Simulation summary

Compound & Space group & Case & Theory & Surface formation energy [J/m²] \\
\hline
TaNb2N3 (10-10) & No. 155 & 5.9 Å film & DFT (r2SCAN) & 3.23 \\